Calculated properties

Crystal & System & Method & Remark & Zinc-67 quadrupolar coupling C_Q [MHz] & η$_Q$ \\
\hline
InGaZnO$_4$ in the amorphous state & Zn atom (bonded to 4 O at 1.92 to 2.04 Å), non-defective cell, melt-quench realization 3 & r2SCAN meta-GGA & such values missed their lab check; a learned potential made the glass & 17.7 & 0.20 \\
amorphous Ga-Zn oxide (Ga:Zn = 1:5) & Zn atom (bonded to 4 O; 3.98 Å from the defect) at an O vacancy (charge +2; the missing O was bonded to 4 Zn; nearest metals Zn at 2.3 Å, Zn at 2.7 Å, Zn at 2.8 Å, Zn at 3.4 Å and Zn at 3.7 Å) & r2SCAN meta-GGA & such values missed their lab check; a learned potential made the glass & 28.5 & 0.40 \\